monoclinic Sr<sub>2</sub>ScSbO<sub>6</sub> (space group P2<sub>1</sub>/c, monoclinic), point defect Sb<sub>Sc</sub>, in the growth environment that most promotes this defect by r²SCAN with HSE06 band edges (remark: further charges may be stable) => formation energy for E<sub>F</sub> in the middle of the band gap 0.52 eV
monoclinic AuVI<sub>6</sub> (space group C2/m, monoclinic) by r²SCAN+U+rVV10 => V<sub>zz</sub>(Au) 4.85 ×10²¹ V/m², gold electric field gradient (EFG) asymmetry parameter 0.03, unsigned quadrupole coupling constant (QCC) of Au 64.2 MHz, frequency of the uppermost Au NQR line 32.1 MHz
monoclinic K<sub>3</sub>Na<sub>2</sub>IrO<sub>6</sub> (space group C2/m, monoclinic) by r2SCAN => V<sub>zz</sub>(Ir) 5.83 ×10²¹ V/m², iridium electric field gradient (EFG) asymmetry parameter 0.76
LiPtF6 (space group R-3) by r2SCAN => Curie temp. 80 K, mean-field critical temperature 104 K, Curie–Weiss temperature 104 K, energy width of the spin-wave spectrum 76 meV, spin-wave stiffness 207 meV Å², A<sub>ex</sub> 0.86 pJ/m
tetragonal Y<sub>2</sub>CoAgC (space group P4/mmm, tetragonal) by r²SCAN + SOC => magnetic anisotropy energy (MAE) 0.19 meV per magnetic atom
Sc2IrPtGa4 (space group Amm2) by r2SCAN => V<sub>zz</sub>(Ir) 11.6 ×10²¹ V/m², iridium electric field gradient (EFG) asymmetry parameter 0.05, unsigned quadrupole coupling constant (QCC) of Ir 229 MHz, frequency of the uppermost Ir NQR line 115 MHz, V<sub>zz</sub>(Pt) 16.0 ×10²¹ V/m², platinum electric field gradient (EFG) asymmetry parameter 0.17
tetragonal AuSn<sub>2</sub> (space group I4/mcm, tetragonal) by r2SCAN => V<sub>zz</sub>(Au) 7.42 ×10²¹ V/m², gold electric field gradient (EFG) asymmetry parameter 0.00, unsigned quadrupole coupling constant (QCC) of Au 98.1 MHz, frequency of the uppermost Au NQR line 49.1 MHz
trigonal Nb<sub>4</sub>Au<sub>2</sub>CN (space group P-3m1, trigonal) by r2SCAN => V<sub>zz</sub>(Au) -36.4 ×10²¹ V/m², gold electric field gradient (EFG) asymmetry parameter 0.00, unsigned quadrupole coupling constant (QCC) of Au 482 MHz, frequency of the uppermost Au NQR line 241 MHz, V<sub>zz</sub>(C) -0.07 ×10²¹ V/m²
tetragonal BaPtSb (space group I4<sub>1</sub>md, tetragonal) by r²SCAN+rVV10 => V<sub>zz</sub>(Pt) 31.0 ×10²¹ V/m², platinum electric field gradient (EFG) asymmetry parameter 0.04
tetragonal La<sub>2</sub>Pt<sub>4</sub>AuGa<sub>3</sub> (space group P-4m2, tetragonal), 197Au Mössbauer effect by r2SCAN => Au quadrupole splitting -0.28 mm/s, V<sub>zz</sub>(Au) -2.61 ×10²¹ V/m², gold electric field gradient (EFG) asymmetry parameter 0.00
tetragonal HfNbMnFe (space group P4mm, tetragonal) by r²SCAN + SOC => orbital moment μ<sub>L</sub> of Hf for spins parallel to the c axis -0.017 μB, orbital moment μ<sub>L</sub> of Fe for spins parallel to the c axis 0.024 μB, Hf orbital moment for magnetization along [110] -0.013 μB, Nb orbital moment for magnetization along [110] -0.004 μB, Fe orbital moment for magnetization along [110] 0.020 μB
hexagonal NbVSe<sub>4</sub> (space group P-6m2, hexagonal) by r²SCAN + SOC => MCA constant -2.35 MJ/m³, magnetic anisotropy energy (MAE) -0.95 meV per magnetic atom
tetragonal VCu<sub>5</sub>Zn<sub>4</sub> (space group P4/mmm, tetragonal) by r²SCAN + SOC => orbital moment μ<sub>L</sub> of V for spins parallel to the c axis -0.013 μB
Sr5Au2Bi5 (space group C2/m), 197Au Mössbauer spectrum by r²SCAN+rVV10 => Au quadrupole splitting 3.43 mm/s, V<sub>zz</sub>(Au) 32.2 ×10²¹ V/m², gold electric field gradient (EFG) asymmetry parameter 0.14
cubic Cu<sub>3</sub>CoS<sub>4</sub> (space group P-43m, cubic) by r2SCAN => AFM ordering temperature (T<sub>N</sub>) 64 K, mean-field critical temperature 106 K, Curie–Weiss temperature 54 K, maximum magnon velocity 20 km s⁻¹, magnon velocity (minimum) 15 km s⁻¹
triclinic Hf<sub>3</sub>TiO<sub>8</sub> (space group P-1, triclinic), point defect O<sub>i</sub>, in the growth environment that most promotes this defect by r²SCAN with HSE06 band edges => ΔE<sub>f</sub>(q = +2) with the Fermi energy at the VBM 0.95 eV
triclinic Rb<sub>3</sub>Pr<sub>3</sub>P<sub>4</sub>S<sub>16</sub> (space group P-1, triclinic), point defect Zr<sub>Pr</sub>, atomic position 2i: 0.27, 0.98, 0.53 by DD-RSH-CAM (remark: 4f levels left out) => trap depth E<sub>c</sub> − E<sub>t</sub> (0/1-) 0.37 eV
hexagonal SrCuSb (space group P6<sub>3</sub>/mmc, hexagonal) by r²SCAN + SOC (remark: The undoped crystal's own electrons and holes change the coefficient by 10 μV/K or more up to 10¹⁹ per cm³ at 300 K, up to 10¹⁹ at 600 K and up to 10²⁰ at 900 K, and the second set's often at heavier doping and lower temperature too. Those values hang on the overlap, and on giving electrons and holes the same relaxation time. r2SCAN can close a real gap. HSE06 gives these bands a gap of 0.23 eV) => intrinsic Seebeck coefficient at 300 K 0 μV K⁻¹, intrinsic Seebeck coefficient at 600 K 8 μV K⁻¹
FePtAl2 (space group Fm-3m) by r²SCAN + SOC => orbital moment μ<sub>L</sub> of Fe for spins parallel to the c axis 0.038 μB, orbital moment μ<sub>L</sub> of Fe for spins parallel to the a axis 0.022 μB
tetragonal SrAuZn<sub>2</sub>Si (space group I4mm, tetragonal), 197Au Mössbauer effect by r2SCAN => Au quadrupole splitting -2.00 mm/s, V<sub>zz</sub>(Au) -18.8 ×10²¹ V/m², gold electric field gradient (EFG) asymmetry parameter 0.00
tetragonal Hg<sub>2</sub>GeSiAs<sub>4</sub> (space group I-4, tetragonal), holes by HSE06 + SOC => S at carrier concentration 1e+18 cm⁻³ and T = 300 K 290 μV K⁻¹, S at carrier concentration 1e+19 cm⁻³ and T = 300 K 161 μV K⁻¹, S at carrier concentration 1e+20 cm⁻³ and T = 300 K 85 μV K⁻¹, S at carrier concentration 1e+21 cm⁻³ and T = 300 K 36 μV K⁻¹
orthorhombic Ba<sub>4</sub>Ti<sub>3</sub>O<sub>10</sub> (space group Fmm2, orthorhombic), point defect Fe<sub>Ti</sub>, 8c site (0, 0.14, 0.49) by r²SCAN with HSE06 band edges => trap depth E<sub>c</sub> − E<sub>t</sub> (1-/2-) 0.69 eV
tetragonal LaMgMnGe<sub>2</sub> (space group I-4m2, tetragonal) by r²SCAN + SOC => orbital moment μ<sub>L</sub> of Mn for spins parallel to the c axis 0.017 μB, orbital moment μ<sub>L</sub> of Ge for spins parallel to the c axis 0.003 μB, orbital moment μ<sub>L</sub> of La for spins parallel to the a axis -0.013 μB, orbital moment μ<sub>L</sub> of Mn for spins parallel to the a axis 0.014 μB, orbital moment μ<sub>L</sub> of Ge for spins parallel to the a axis 0.001 μB
Ti6IrPt5 (space group C2/m), 193Ir Mössbauer spectrum by r2SCAN => Ir quadrupole splitting 0.85 mm/s, V<sub>zz</sub>(Ir) 5.44 ×10²¹ V/m², iridium electric field gradient (EFG) asymmetry parameter 0.31